Calculated properties

compound, symmetry, system, method, cleavage energy [J/m^2]
PtSSe, P-3m1, "sheet, 1 layer", rev-vdW-DF2, 0.40
ZrMoS2Te2, Cm, "sheet, 2 layers", rVV10, 0.49
PtTa2S6, C2/m, "isolated sheet, number of layers: 2", rev-vdW-DF2, 0.46
MoTe2, P-6m2, "sheet, 1 layer", DFT-LDA, 0.18
SbAsTe3, Pnma, "sheet, 1 layer", PET-OMAD-S+D3(BJ) (machine-learned potential), 0.83
gray As, R-3m, "sheet, 1 layer", PET-OMat-S+D3(BJ) (machine-learned potential), 0.64
NbWS2Te2, Cm, "isolated sheet, 1L nanosheet", r²SCAN+D3(BJ), 0.46
ordered W0.5Mo0.5STe, P2/m, "isolated sheet, 1L nanosheet", rVV10, 0.46
Te2As2Se, R-3m, "isolated sheet, 1L nanosheet", rVV10, 0.45
MnGeCl4, C2/m, "isolated sheet, 1L nanosheet", r²SCAN+rVV10, 0.20
SnSSe, C2/m, "sheet, 1 layer", r²SCAN+D3(BJ)-ATM, 0.23
InGeTe3, R-3, "sheet, 1 layer", HSE06+D3, 0.21